Relaxed structures from a DFT study of Zn on Si's site near the interface of amorphous SiO2 on amorphous InGaZnO4

They can include metastable forms and reference structures, such as a clean host or a free molecule. Learned potentials proposed many of the starting structures, and made any amorphous part.

A periodic cell (Ga20In20O150Si34Zn21, charge -1, net moment 1 μB), relaxed in HSE06:
245
Lattice="11 0 0 0 11 0 0 0 26.3236" pbc="T T T"
Si 9.288 10.077 0.073
O 4.729 10.342 0.074
O 7.599 9.99 0.165
O 9.743 0.556 0.32
O 6.731 1.922 0.468
O 1.565 7.519 0.522
O 4.629 3.766 0.612
Zn 0.467 5.832 0.583
Ga 6.271 0.185 0.726
Zn 8.855 2.144 0.662
O 2.14 2.517 0.739
O 2.084 10.464 0.82
In 5.409 5.82 0.938
O 9.572 6.065 1.027
O 6.711 7.442 1.131
O 9.994 9.075 1.155
Ga 0.938 8.796 1.91
Zn 3.02 3.92 1.989
In 8.678 7.601 1.965
In 1.912 1.054 2.218
O 9.083 3.281 2.18
O 1.103 4.796 2.187
O 6.076 10.861 2.49
O 4.346 5.479 2.692
Zn 4.618 9.478 2.668
O 2.697 8.541 2.827
Ga 10.718 3.691 2.861
O 10.961 7.568 3.098
O 6.039 2.965 3.183
O 0.744 10.326 3.155
O 3.532 0.009 3.328
O 0.465 2.088 3.318
O 3.177 2.569 3.407
Zn 7.902 2.631 3.543
Zn 3.701 7.086 3.714
O 8.208 8.65 3.688
Ga 5.636 4.636 3.806
Zn 7.462 10.415 3.842
O 7.098 5.762 3.894
Zn 0.843 5.996 3.888
In 5.058 1.323 3.988
O 5.155 8.331 4.183
Ga 2.267 9.928 4.151
O 8.602 0.94 4.252
O 10.365 4.667 4.449
In 10.672 0.712 4.682
Zn 6.868 7.533 4.81
In 10.008 8.28 4.823
O 2.447 6.293 4.937
Ga 2.584 2.299 5.149
O 6.22 0.04 5.251
O 1.773 0.657 5.411
In 8.459 5.088 5.399
O 7.388 3.306 5.547
O 4.863 4.788 5.466
O 2.716 9.148 5.709
O 10.508 9.966 5.791
O 4.282 1.995 5.889
O 8.664 7.079 5.915
Zn 5.075 9.491 5.858
O 1.828 3.738 5.986
Zn 10.908 3.787 6.244
Ga 3.155 5.039 6.234
O 0.267 7.141 6.154
O 10.141 1.995 6.3
In 7.951 1.354 6.359
Ga 1.993 7.647 6.482
Ga 5.683 3.689 6.77
O 6.241 8.079 6.776
O 9.53 4.872 7.311
In 2.125 10.655 7.278
O 3.21 6.538 7.384
Ga 10.065 6.736 7.534
O 4.325 10.348 7.475
O 6.245 2.083 7.591
O 8.125 10.627 7.568
Ga 4.649 1.171 7.666
O 3.947 4.06 7.737
O 6.647 5.021 7.738
Zn 10.04 10.002 7.687
Zn 5.327 6.627 7.808
Ga 7.542 8.868 7.819
O 1.716 8.729 8.165
O 2.906 1.429 8.322
Zn 10.55 1.839 8.268
O 9.249 8.236 8.319
O 0.425 0.127 8.416
O 8.617 2.277 8.489
Ga 8.044 4.095 8.632
Ga 2.646 3.218 8.713
O 0.77 3.37 8.793
O 0.438 6.284 8.818
O 4.546 7.742 9.298
In 2.345 7.105 9.376
Ga 7.117 1.465 9.479
O 6.848 9.01 9.548
In 4.828 9.781 9.513
O 5.364 0.782 9.576
Ga 10.926 4.758 9.682
O 9.061 4.996 9.926
Zn 1.067 9.744 9.945
O 6.924 3.279 10.118
O 3.397 3.163 10.418
O 2.984 10.235 10.463
O 10.296 10.23 10.625
O 3.512 5.905 10.668
Zn 5.172 3.831 10.798
In 8.443 9.383 10.762
In 3.047 1.21 10.918
O 7.894 0.643 11.026
O 6.253 5.766 11.015
Ga 4.958 7.012 10.956
O 1.425 8.114 11.147
O 0.676 5.019 11.341
Ga 8.051 5.79 11.269
O 9.818 2.549 11.452
Ga 10.402 0.804 11.601
O 9.007 7.306 11.638
O 1.16 1.337 11.879
In 7.817 2.7 12.029
Zn 2.511 5.292 12.096
O 4.618 8.367 12.169
In 0.045 6.925 12.255
O 5.718 2.535 12.386
Zn 0.084 3.563 12.587
O 7.403 9.235 12.601
O 8.126 4.697 12.812
In 2.604 8.673 12.912
O 3.576 1.067 12.961
Zn 7.817 0.08 13.146
O 9.85 10.854 13.18
O 3.226 3.972 13.273
O 1.909 6.726 13.403
O 5.869 0.062 13.502
Si 5.068 1.485 13.471
Ga 5.635 9.2 13.518
O 10.434 5.359 13.626
Zn 8.453 8.009 13.63
O 1.911 3.665 13.831
O 10.365 8.318 13.761
O 1.3 10.138 13.848
In 1.715 1.39 13.975
O 8.157 1.804 13.963
Si 10.724 9.847 14.108
O 10.776 2.35 14.17
Si 8.971 5.057 14.2
O 5.845 5.552 14.569
O 3.942 9.196 14.568
O 6.556 8.15 14.749
O 5.039 2.169 14.911
Si 9.357 2.336 14.925
In 4.536 4.089 14.941
Zn 1.424 5.527 14.881
O 8.286 6.386 14.883
O 8.869 3.857 15.247
Si 6.68 6.652 15.329
O 10.231 10.081 15.638
O 2.206 1.631 15.912
O 3.205 5.411 15.9
O 0.155 5.317 16.21
Si 4.032 9.515 16.165
O 9.514 1.523 16.312
O 5.276 10.521 16.348
O 7.801 10.638 16.596
Si 9.379 10.96 16.687
O 2.714 10.201 16.794
O 6.503 6.654 16.943
O 4.368 8.194 17.019
Si 2.437 0.762 17.209
Si 6.423 0.098 17.299
O 4.353 3.666 17.259
Si 3.386 5.007 17.447
O 6.228 1.701 17.483
Si 0.417 5.279 17.744
Si 5.302 7.213 17.888
O 3.703 1.281 18.106
Si 4.883 2.361 18.096
O 1.953 4.759 18.122
O 1.189 0.866 18.223
O 9.901 10.633 18.174
O 4.32 6.001 18.318
O 0.303 6.786 18.377
O 10.388 4.338 18.569
O 6.372 10.487 18.792
Si 10.874 0.566 19.073
O 5.938 7.939 19.197
O 10.001 1.876 19.413
O 5.239 2.896 19.573
O 2.405 7.913 19.561
Si 0.951 7.218 19.766
Si 10.242 3.398 19.853
Si 5.828 9.433 19.865
O 4.254 9.667 20.165
O 0.023 8.28 20.55
O 0.299 10.874 20.455
O 3.072 3.987 20.586
O 0.59 3.398 20.744
O 1.171 5.932 20.703
Si 4.634 3.712 20.811
O 9 3.917 20.763
Si 3.228 8.595 20.777
O 5.339 5.162 20.958
Si 1.668 4.489 21.186
O 6.585 9.646 21.262
Si 0.57 9.579 21.352
O 4.005 7.446 21.616
O 2.145 9.373 21.689
Si 5.001 6.27 22.084
O 4.85 2.862 22.155
Si 8.732 3.859 22.348
O 6.421 6.9 22.465
O 7.449 2.94 22.645
O 10.812 9.731 22.748
O 1.82 4.648 22.781
O 8.866 7.954 22.82
Si 6.705 10.259 22.772
O 6.027 0.718 22.913
O 8.47 5.336 22.992
O 8.299 10.507 22.998
Si 6.032 2.309 23.096
O 10.086 3.354 23.06
Si 7.821 6.805 23.228
O 4.313 5.48 23.336
Si 9.39 9.391 23.388
Si 2.861 5.037 23.937
O 6.087 9.274 23.86
O 5.693 2.757 24.608
Si 10.537 3.443 24.618
O 2.361 6.364 24.733
O 0.71 2.361 24.845
O 2.942 3.699 24.845
O 7.592 6.871 24.834
O 9.604 9.363 24.974
O 2.952 0.927 25.124
O 2.835 9.102 25.086
O 10.879 4.942 25.174
O 9.122 3.195 25.397
Si 2.214 2.366 25.457
In 8.695 5.266 25.727
Si 2.762 7.594 25.719
In 6.23 8.425 25.669
Si 3.135 10.493 25.911
Si 5.92 3.203 26.145
O 4.316 7.291 26.187
O 6.83 4.559 26.275

A periodic cell (Ga20In20O150Si34Zn21, charge -1, net moment 1 μB), relaxed in HSE06:
245
Lattice="11 0 0 0 11 0 0 0 26.3236" pbc="T T T"
Si 9.299 10.072 0.073
O 7.61 9.976 0.166
O 9.749 0.554 0.312
O 6.718 1.903 0.425
O 1.557 7.513 0.521
Zn 8.838 2.138 0.614
O 4.639 3.767 0.576
Zn 0.449 5.821 0.592
Ga 6.271 0.166 0.731
O 2.17 2.512 0.725
O 2.153 10.481 0.809
In 5.408 5.804 0.941
O 9.545 6.062 0.999
O 6.696 7.433 1.105
O 9.993 9.07 1.161
In 8.656 7.606 1.923
Ga 0.927 8.743 1.936
Zn 2.993 3.899 1.996
In 1.917 1.031 2.209
O 9.036 3.223 2.173
O 1.057 4.754 2.176
O 6.046 10.795 2.482
O 4.317 5.425 2.674
Ga 10.675 3.641 2.843
O 2.693 8.499 2.843
Zn 4.612 9.424 2.762
O 10.93 7.522 3.084
O 0.747 10.296 3.118
O 5.981 2.861 3.18
O 0.429 2.035 3.288
O 3.142 2.535 3.422
O 3.509 10.965 3.357
Zn 7.853 2.551 3.523
Zn 3.661 7.019 3.735
O 8.157 8.599 3.656
Ga 5.559 4.531 3.813
O 7.016 5.649 3.904
Zn 0.778 5.941 3.917
Zn 7.4 10.346 3.889
In 5.025 1.243 4.045
O 5.13 8.23 4.245
Ga 2.229 9.892 4.17
O 8.554 0.872 4.264
O 10.305 4.597 4.422
In 10.638 0.672 4.663
In 9.93 8.218 4.798
O 2.403 6.221 4.916
Zn 6.82 7.43 4.862
Ga 2.558 2.265 5.165
O 6.119 10.905 5.267
O 1.745 0.617 5.412
In 8.381 4.992 5.407
O 7.31 3.193 5.539
O 4.761 4.636 5.454
O 2.676 9.078 5.712
O 10.586 9.886 5.709
O 8.565 7.009 5.826
O 4.229 1.905 5.945
O 1.803 3.679 6.027
Zn 5.018 9.337 5.974
O 0.177 7.069 6.087
Zn 10.885 3.732 6.225
O 10.132 1.933 6.304
Ga 3.108 5.027 6.284
In 7.959 1.346 6.395
Ga 1.878 7.601 6.483
Ga 5.581 3.599 6.804
O 6.223 7.983 6.926
O 9.531 4.821 7.211
In 2.057 10.599 7.27
O 2.918 6.445 7.431
O 8.19 10.55 7.382
Ga 10.035 6.655 7.52
O 6.672 4.912 7.641
Zn 10.065 9.916 7.593
O 4.236 10.232 7.564
Ga 4.554 1.046 7.712
O 6.154 1.953 7.65
O 3.91 4.002 7.778
Ga 7.551 8.878 7.814
O 1.573 8.728 8.139
O 9.243 8.189 8.215
Zn 10.459 1.806 8.335
O 0.351 0.097 8.413
O 2.823 1.369 8.392
Zn 5.801 6.578 8.414
O 8.526 2.241 8.45
Ga 7.972 4.026 8.639
Ga 2.575 3.176 8.701
O 0.719 3.343 8.807
O 0.372 6.273 8.811
In 2.287 7.117 9.379
O 4.422 7.591 9.429
Ga 6.892 1.496 9.487
O 6.863 9.149 9.516
In 4.798 9.59 9.646
O 5.126 0.713 9.664
Ga 10.86 4.749 9.652
O 9.027 5.037 9.747
Zn 0.886 9.725 9.899
O 6.781 3.302 10.073
O 6.426 6.221 10.37
O 3.298 3.186 10.465
O 2.938 10.107 10.617
O 10.23 10.303 10.736
In 3.166 1.129 10.848
O 7.689 0.673 10.93
O 3.073 6.039 10.938
In 8.314 9.611 10.882
Zn 5.157 3.789 11.059
O 1.3 8.193 11.075
Ga 8.025 5.807 11.152
O 9.776 2.442 11.313
Ga 4.81 6.674 11.268
O 0.46 5.017 11.377
O 8.979 7.325 11.648
Ga 10.532 0.843 11.717
Zn 2.391 4.468 11.74
O 1.285 1.361 11.835
In 7.789 2.636 11.986
O 4.729 8.422 12.078
In 0.037 7.002 12.175
O 5.729 2.307 12.319
O 5.017 5.161 12.427
Zn 10.299 3.913 12.54
O 8.343 4.592 12.468
In 2.699 9.06 12.589
O 7.518 9.4 12.79
O 3.614 0.897 12.92
O 9.915 10.984 13.33
O 1.975 7.062 13.415
Si 5.06 1.406 13.504
Ga 5.72 9.123 13.533
O 2.502 3.869 13.556
Zn 8.48 7.872 13.553
O 5.928 0.052 13.748
Zn 7.894 0.126 13.651
O 10.38 8.353 13.71
O 1.356 10.147 13.781
In 1.852 1.809 13.854
O 10.676 5.526 13.858
O 8.231 1.987 14.042
O 10.834 2.639 14.017
Si 10.812 9.855 14.114
In 4.639 4.352 14.311
O 6.651 7.72 14.445
Zn 1.68 5.373 14.537
O 4.061 9.177 14.521
O 4.825 2.358 14.754
Si 9.508 2.466 14.929
Si 9.81 5.38 15.222
O 6.256 5.158 15.252
O 8.623 6.481 15.344
O 9.177 3.945 15.522
Si 6.944 6.532 15.523
O 3.303 5.5 15.653
O 10.325 9.988 15.675
O 2.017 1.775 15.866
Si 4.068 9.58 16.093
O 9.773 1.498 16.197
O 0.081 5.591 16.245
O 5.367 10.505 16.349
O 7.891 10.757 16.504
O 2.744 10.343 16.595
Si 9.498 10.973 16.641
O 6.652 7.075 17.028
O 4.294 8.301 17.043
Si 2.432 0.868 17.092
O 4.366 3.702 17.148
Si 3.52 5.067 17.192
Si 6.501 0.146 17.262
O 6.268 1.742 17.407
Si 0.524 5.437 17.788
O 2.036 4.879 17.855
Si 5.306 7.364 17.87
O 3.731 1.348 17.959
Si 4.91 2.438 17.967
O 4.409 6.046 18.129
O 1.258 0.86 18.211
O 9.927 10.695 18.168
O 0.454 6.944 18.367
O 10.496 4.477 18.566
O 6.485 10.527 18.761
Si 10.922 0.627 19.042
O 10.079 1.979 19.319
O 5.824 8.032 19.265
O 5.273 2.957 19.467
O 2.53 8.062 19.598
Si 10.297 3.48 19.821
Si 1.097 7.337 19.781
Si 5.877 9.545 19.874
O 4.332 9.868 20.264
O 3.089 3.953 20.518
O 0.286 10.958 20.459
O 1.312 5.976 20.605
O 0.131 8.341 20.583
O 0.618 3.473 20.737
Si 4.67 3.756 20.713
O 9.048 3.986 20.726
Si 3.316 8.761 20.834
O 5.274 5.253 20.883
Si 1.738 4.529 21.149
O 6.69 9.721 21.249
Si 0.615 9.681 21.367
O 4.048 7.581 21.678
O 2.193 9.527 21.712
O 4.933 2.924 22.067
Si 5.012 6.339 22.052
Si 8.782 3.905 22.317
O 6.468 6.908 22.402
O 7.507 2.975 22.601
O 1.875 4.712 22.737
O 8.894 7.997 22.811
O 10.838 9.792 22.756
Si 6.75 10.306 22.772
O 6.062 0.764 22.904
Si 6.079 2.36 23.045
O 10.129 3.389 23.035
O 8.519 5.375 22.982
O 8.335 10.558 23.049
Si 7.845 6.843 23.202
O 4.348 5.535 23.315
Si 9.422 9.426 23.398
O 6.119 9.29 23.827
Si 2.904 5.064 23.917
O 5.734 2.825 24.553
Si 10.557 3.458 24.601
O 2.38 6.366 24.736
O 0.732 2.379 24.837
O 2.964 3.708 24.804
O 7.583 6.89 24.804
O 9.64 9.353 24.982
O 2.977 0.938 25.094
O 2.839 9.1 25.078
O 10.886 4.956 25.165
Si 2.242 2.377 25.438
O 9.134 3.201 25.363
In 6.208 8.442 25.648
In 8.691 5.277 25.678
Si 2.763 7.598 25.725
Si 3.168 10.501 25.881
Si 5.933 3.207 26.112
O 4.314 7.295 26.203
O 6.853 4.554 26.289
O 4.774 10.334 26.312

A periodic cell (Ga20In20O150Si34Zn21, charge -1, net moment 1 μB), relaxed in HSE06:
245
Lattice="11 0 0 0 11 0 0 0 26.3236" pbc="T T T"
Si 9.304 10.062 0.076
O 7.615 9.966 0.167
O 9.755 0.543 0.319
O 6.726 1.893 0.427
O 1.562 7.502 0.521
Zn 8.844 2.127 0.619
O 4.646 3.753 0.584
Zn 0.45 5.809 0.599
Ga 6.279 0.157 0.734
O 2.176 2.499 0.729
O 2.164 10.47 0.811
In 5.411 5.793 0.939
O 9.545 6.049 0.998
O 6.693 7.427 1.107
O 9.998 9.057 1.161
In 8.656 7.596 1.915
Ga 0.941 8.726 1.939
Zn 2.998 3.886 2.001
In 1.927 1.016 2.213
O 9.044 3.209 2.18
O 1.063 4.738 2.179
O 6.057 10.782 2.485
O 4.325 5.412 2.675
Ga 10.687 3.62 2.847
O 2.71 8.484 2.841
Zn 4.624 9.408 2.761
O 10.947 7.5 3.079
O 0.762 10.277 3.118
O 5.991 2.844 3.181
O 0.438 2.014 3.294
O 3.15 2.523 3.428
O 3.522 10.952 3.355
Zn 7.862 2.526 3.525
Zn 3.676 7.007 3.741
O 8.171 8.584 3.653
Ga 5.565 4.513 3.81
O 7.022 5.63 3.897
Zn 0.789 5.921 3.925
Zn 7.411 10.329 3.889
In 5.036 1.227 4.048
O 5.15 8.217 4.245
Ga 2.244 9.878 4.171
O 8.567 0.851 4.264
O 10.32 4.572 4.428
In 10.649 0.649 4.671
In 9.946 8.195 4.791
O 2.42 6.198 4.917
Zn 6.838 7.416 4.854
Ga 2.569 2.249 5.172
O 6.136 10.894 5.272
O 1.76 0.598 5.415
In 8.393 4.969 5.388
O 7.318 3.17 5.543
O 4.772 4.617 5.455
O 2.718 9.06 5.702
O 10.621 9.854 5.703
O 8.581 6.983 5.814
O 4.246 1.896 5.948
O 1.811 3.661 6.037
Zn 5.026 9.328 5.979
O 0.198 7.04 6.075
Zn 10.891 3.703 6.238
O 10.132 1.905 6.313
Ga 3.122 5.004 6.289
In 7.958 1.315 6.399
Ga 1.903 7.584 6.476
Ga 5.591 3.571 6.797
O 6.244 7.976 6.921
O 9.519 4.79 7.203
In 2.077 10.573 7.272
O 2.988 6.445 7.418
O 8.232 10.517 7.367
Ga 10.055 6.62 7.509
O 6.669 4.896 7.639
Zn 10.102 9.86 7.588
O 4.259 10.232 7.578
Ga 4.561 1.048 7.728
O 6.171 1.936 7.657
O 3.916 3.97 7.788
Ga 7.567 8.867 7.826
O 1.586 8.694 8.102
O 9.255 8.147 8.217
Zn 10.46 1.76 8.336
Zn 5.79 6.57 8.342
O 0.368 0.059 8.413
O 2.822 1.348 8.385
O 8.529 2.223 8.477
Ga 7.991 4.022 8.626
Ga 2.566 3.15 8.704
O 0.429 6.191 8.748
O 0.71 3.299 8.807
In 2.305 7.077 9.36
O 4.439 7.64 9.392
Ga 6.91 1.5 9.518
O 6.872 9.186 9.519
O 5.132 0.747 9.69
Ga 10.879 4.718 9.659
O 9.049 5.042 9.727
In 4.797 9.644 9.676
Zn 0.909 9.719 9.922
O 6.768 3.319 10.073
O 6.468 6.242 10.348
O 3.253 3.153 10.482
O 2.923 10.097 10.651
O 10.246 10.342 10.737
O 3.318 5.836 10.77
In 3.099 1.11 10.886
Zn 5.083 3.763 10.942
In 8.349 9.602 10.88
O 7.684 0.696 10.995
O 1.32 8.114 10.957
Ga 8.091 5.868 11.115
Ga 4.879 6.808 11.127
O 9.74 2.499 11.329
O 0.485 5.02 11.369
O 9.028 7.377 11.624
Ga 10.498 0.893 11.721
O 1.24 1.433 11.844
Zn 2.362 4.519 11.78
In 7.757 2.713 12.01
O 4.74 8.444 12.05
In 0.106 7.03 12.254
O 5.692 2.452 12.388
O 4.916 5.214 12.396
O 8.311 4.667 12.457
Zn 10.289 3.956 12.559
In 2.653 8.899 12.69
O 7.5 9.407 12.761
O 3.588 1.002 12.938
O 9.89 0.033 13.328
O 1.924 7.066 13.331
Zn 7.878 0.174 13.541
Si 5.043 1.454 13.516
Zn 8.469 7.897 13.548
Ga 5.716 9.164 13.508
O 2.52 3.928 13.601
O 5.913 0.091 13.677
O 10.326 8.415 13.709
O 1.331 10.196 13.742
In 1.806 1.839 13.866
O 10.622 5.528 13.859
O 8.2 2.021 14.046
O 10.803 2.66 14.032
Si 10.795 9.902 14.108
In 4.507 4.276 14.456
Zn 1.722 5.615 14.519
O 6.631 7.776 14.452
O 4.066 9.206 14.506
O 4.836 2.309 14.842
Si 9.475 2.488 14.941
O 6.231 5.174 15
Si 9.777 5.394 15.226
O 8.571 6.482 15.329
O 9.14 3.962 15.542
Si 6.894 6.52 15.453
O 3.288 5.547 15.725
O 10.341 10.04 15.677
O 2.012 1.815 15.873
Si 4.07 9.604 16.08
O 9.741 1.528 16.215
O 0.026 5.637 16.264
O 5.373 10.523 16.334
O 7.889 10.762 16.526
O 2.75 10.374 16.582
Si 9.492 10.996 16.648
O 6.55 6.929 16.986
O 4.287 8.317 17.025
Si 2.427 0.893 17.088
O 4.372 3.755 17.166
Si 6.497 0.168 17.261
Si 3.465 5.09 17.258
O 6.265 1.766 17.402
Si 0.471 5.446 17.796
O 1.977 4.858 17.881
Si 5.264 7.355 17.863
O 3.725 1.383 17.953
Si 4.91 2.462 17.967
O 1.258 0.874 18.21
O 4.316 6.089 18.207
O 9.93 10.705 18.173
O 0.431 6.946 18.395
O 10.444 4.486 18.574
O 6.463 10.56 18.764
Si 10.927 0.632 19.047
O 5.847 8.047 19.219
O 10.076 1.979 19.333
O 5.275 2.967 19.469
O 2.515 8.072 19.605
Si 10.28 3.483 19.828
Si 1.088 7.34 19.8
Si 5.876 9.549 19.86
O 4.33 9.857 20.257
O 3.09 3.956 20.518
O 0.304 10.961 20.459
O 1.32 5.988 20.631
O 0.126 8.346 20.606
O 0.611 3.487 20.729
Si 4.67 3.756 20.72
O 9.034 3.98 20.743
Si 3.314 8.759 20.839
O 5.281 5.249 20.891
Si 1.738 4.531 21.152
O 6.688 9.709 21.239
Si 0.62 9.688 21.377
O 4.056 7.577 21.672
O 2.198 9.525 21.727
O 4.93 2.917 22.07
Si 5.017 6.336 22.058
Si 8.779 3.894 22.333
O 6.474 6.902 22.407
O 7.504 2.966 22.619
O 1.878 4.691 22.743
O 8.903 7.989 22.814
O 10.838 9.807 22.762
Si 6.746 10.294 22.763
O 6.057 0.752 22.894
Si 6.073 2.346 23.048
O 10.13 3.377 23.041
O 8.52 5.365 23.003
O 8.33 10.548 23.045
Si 7.85 6.839 23.209
O 4.348 5.531 23.317
Si 9.423 9.423 23.398
O 6.117 9.279 23.821
Si 2.905 5.055 23.92
O 5.724 2.802 24.558
Si 10.564 3.447 24.606
O 2.378 6.361 24.732
O 0.74 2.369 24.839
O 2.969 3.703 24.814
O 7.588 6.891 24.811
O 9.642 9.349 24.982
O 2.985 0.93 25.096
O 2.845 9.092 25.078
O 10.892 4.945 25.169
Si 2.249 2.368 25.443
O 9.141 3.19 25.369
In 6.207 8.437 25.647
In 8.695 5.267 25.673
Si 2.766 7.589 25.723
Si 3.176 10.492 25.881
Si 5.936 3.195 26.113
O 4.316 7.282 26.199
O 6.853 4.545 26.276
O 4.783 10.324 26.31

A periodic cell (Ga20In20O150Si35Zn20), relaxed in r2SCAN:
245
Lattice="11 0 0 0 11 0 0 0 26.3236" pbc="T T T"
O 6.856 4.56 0.006
Si 9.306 10.088 0.1
O 4.717 10.319 0.119
O 7.614 9.996 0.179
O 9.766 0.565 0.388
O 6.714 1.91 0.392
O 1.557 7.497 0.529
Zn 8.843 2.154 0.609
O 4.615 3.764 0.565
Zn 0.487 5.8 0.57
Ga 6.269 0.182 0.744
O 2.113 2.532 0.726
O 2.059 10.45 0.833
In 5.406 5.817 0.967
O 9.602 6.035 1.042
O 6.706 7.449 1.159
O 9.999 9.058 1.17
Ga 0.903 8.771 1.917
Zn 3.011 3.904 1.985
In 8.687 7.563 1.993
O 9.058 3.287 2.14
In 1.891 1.048 2.217
O 1.099 4.784 2.192
O 6.066 10.848 2.512
O 4.303 5.446 2.705
Zn 4.605 9.446 2.664
Ga 10.691 3.683 2.847
O 2.662 8.504 2.842
O 10.919 7.549 3.129
O 6.01 2.932 3.162
O 0.705 10.294 3.192
O 0.456 2.089 3.335
O 3.514 10.974 3.346
O 3.163 2.553 3.431
Zn 7.875 2.604 3.486
Zn 3.66 7.049 3.734
O 8.163 8.595 3.722
Ga 5.602 4.597 3.812
Zn 7.452 10.366 3.848
O 7.061 5.735 3.917
Zn 0.823 5.979 3.868
In 5.052 1.282 4.019
O 8.557 0.929 4.21
O 5.11 8.303 4.208
Ga 2.25 9.888 4.163
O 10.342 4.655 4.452
In 10.629 0.672 4.655
Zn 6.826 7.498 4.843
In 9.966 8.258 4.872
O 2.404 6.236 4.965
Ga 2.541 2.239 5.157
O 6.232 10.979 5.301
O 1.718 0.596 5.434
In 8.413 5.038 5.434
O 4.827 4.704 5.478
O 7.327 3.246 5.565
O 2.651 9.096 5.741
O 4.225 1.897 5.945
Zn 5.04 9.441 5.886
O 10.197 10.011 5.856
O 8.629 7.034 5.989
O 1.817 3.643 6.114
Zn 10.875 3.767 6.219
O 0.223 7.16 6.227
In 7.936 1.285 6.344
O 10.117 1.972 6.271
Ga 3.139 4.981 6.251
Ga 1.97 7.578 6.524
Ga 5.676 3.602 6.776
O 6.192 8.03 6.814
In 2.081 10.586 7.3
O 9.522 4.822 7.351
O 3.159 6.454 7.428
O 4.285 10.248 7.537
O 6.22 1.98 7.621
Ga 9.992 6.717 7.573
Ga 4.631 1.067 7.713
O 6.631 4.952 7.747
O 3.968 4.001 7.788
Zn 9.937 10.022 7.783
Zn 5.322 6.539 7.862
Ga 7.45 8.839 7.895
O 7.945 10.691 7.864
Zn 10.544 1.811 8.228
O 1.72 8.675 8.264
O 0.39 0.092 8.445
O 9.184 8.245 8.396
O 2.889 1.336 8.461
O 8.636 2.225 8.461
Ga 2.59 3.161 8.629
Ga 8.02 4.005 8.635
O 0.745 3.309 8.848
O 0.348 6.265 8.904
Ga 7.164 1.24 9.373
In 2.309 6.987 9.442
O 4.49 7.588 9.36
O 6.783 8.838 9.642
In 4.792 9.642 9.602
O 5.305 0.678 9.661
Ga 10.846 4.695 9.689
O 8.996 4.903 9.971
Zn 1.044 9.607 9.963
O 6.9 3.108 10.07
O 3.38 3.144 10.424
Zn 5.222 3.777 10.69
In 8.475 9.239 10.737
O 2.951 10.044 10.709
O 10.33 10.135 10.672
In 3.054 1.096 10.821
O 3.365 5.914 10.929
O 7.926 0.551 11.013
O 6.199 5.62 10.998
Ga 4.908 6.885 11.04
Ga 7.999 5.732 11.29
O 1.395 7.995 11.263
O 9.771 2.502 11.425
O 0.643 4.886 11.38
Ga 10.394 0.766 11.543
Zn 2.502 4.409 11.617
O 9.002 7.207 11.688
O 1.16 1.375 11.84
In 7.76 2.615 11.968
O 4.683 8.303 12.199
In 0.092 6.82 12.355
O 5.65 2.659 12.495
Zn 10.885 3.564 12.614
O 7.437 9.206 12.607
In 2.663 8.779 12.802
O 3.547 1.09 12.918
O 8.022 4.629 12.854
Zn 7.871 0.046 13.105
O 9.893 10.881 13.204
O 5.889 0.069 13.391
Si 5.043 1.45 13.451
O 3.09 4.128 13.456
Ga 5.684 9.198 13.503
Zn 8.467 7.969 13.615
O 10.356 5.315 13.65
O 10.353 8.295 13.76
In 1.663 1.276 13.923
O 1.806 6.87 13.881
O 1.307 10.117 13.865
O 8.155 1.788 13.962
Si 10.723 9.816 14.113
O 10.801 2.379 14.162
O 1.808 4.183 14.19
Si 8.887 5.02 14.204
O 3.985 9.278 14.533
O 5.768 5.704 14.598
In 4.768 4.018 14.775
O 6.605 8.237 14.813
O 4.996 2.059 14.939
Si 9.366 2.315 14.915
O 8.263 6.364 14.918
Si 1.773 5.692 14.955
O 8.884 3.84 15.291
Si 6.689 6.738 15.375
O 10.247 10.037 15.654
O 2.177 1.751 15.814
O 3.193 5.624 15.841
O 0.577 5.547 16.053
Si 4.072 9.61 16.126
O 9.575 1.504 16.292
O 5.33 10.593 16.337
O 2.757 10.332 16.732
O 7.842 10.647 16.651
Si 9.425 10.947 16.699
O 4.477 3.815 17.044
O 6.536 6.734 16.988
O 4.381 8.283 17
Si 2.461 0.896 17.123
Si 6.465 0.172 17.303
O 6.303 1.795 17.416
Si 3.492 5.103 17.375
Si 0.584 5.362 17.666
Si 5.329 7.34 17.899
O 3.734 1.475 17.974
Si 4.957 2.501 17.968
O 2.069 4.75 18.027
O 1.238 0.982 18.17
O 9.984 10.661 18.182
O 4.353 6.094 18.287
O 0.442 6.859 18.271
O 10.486 4.404 18.355
O 6.355 10.629 18.822
Si 10.932 0.66 19.037
O 5.941 8.065 19.209
O 10.035 1.98 19.302
O 5.263 3.117 19.418
O 2.473 8 19.533
Si 10.305 3.506 19.714
Si 1.006 7.327 19.707
Si 5.839 9.557 19.9
O 4.264 9.785 20.207
O 0.363 0.01 20.44
O 0.046 8.405 20.426
O 3.13 4.152 20.534
O 0.665 3.498 20.585
O 9.096 4.062 20.647
O 1.169 6.027 20.637
Si 4.693 3.846 20.735
Si 3.252 8.681 20.791
O 5.412 5.284 20.931
Si 1.703 4.59 21.13
Si 0.572 9.676 21.308
O 6.613 9.726 21.291
O 4.016 7.519 21.622
O 2.133 9.425 21.683
O 4.915 2.923 22.028
Si 5.02 6.345 22.094
Si 8.787 3.943 22.241
O 7.503 3 22.491
O 6.417 6.993 22.518
O 1.815 4.702 22.729
O 10.791 9.802 22.689
O 8.872 8.024 22.828
Si 6.71 10.335 22.814
O 6.043 0.804 22.91
O 8.49 5.403 22.905
Si 6.088 2.403 23.016
O 10.126 3.419 22.978
O 8.302 10.581 23.059
Si 7.844 6.856 23.233
O 4.311 5.498 23.297
Si 9.402 9.457 23.403
Si 2.861 5.045 23.909
O 6.068 9.356 23.896
O 5.764 2.909 24.516
Si 10.537 3.441 24.559
O 2.36 6.358 24.727
O 0.706 2.349 24.796
O 2.935 3.684 24.787
O 7.628 6.885 24.845
O 9.664 9.416 24.983
O 2.958 0.921 25.141
O 2.827 9.096 25.097
O 10.885 4.927 25.159
O 9.104 3.171 25.31
Si 2.204 2.364 25.439
In 8.709 5.255 25.733
Si 2.759 7.583 25.727
In 6.228 8.433 25.685
Si 3.127 10.483 25.931
Si 5.926 3.225 26.102
O 4.317 7.284 26.192
